DFT results

Si(001)-(2×1) slab with the remaining surface sites passivated by hydrogen, band of the antisymmetric Si-Cl stretch of Cl bonded to Si (one mode per cell) at the reacting site after the step SiCl2(g) → SiCl2* (at the two atoms of one dimer (bare Ge and bare Ge)), 2.4 nm² per periodic cell by rev-vdW-DF2 (remark: the product may have lower forms) → mean length of the stretching bonds 2.069 Å